First-principles data

Fe1 O6 Sb1 Sc1 in P-31c, No. 163
functional: DFT (PBE)
volume: 11.2 Å³ per atom

Y2CI in P-3m1
functional: r²SCAN+rVV10
volume: 25.4 Å³ per atom

B2 Ba1 O6 Pt1 in R-3, No. 148
functional: r²SCAN+rVV10
volume: 12.4 Å³ per atom

As1 Pt1 Th1 in P6_3/mmc, No. 194
functional: DFT (PBE)
volume: 21.9 Å³ per atom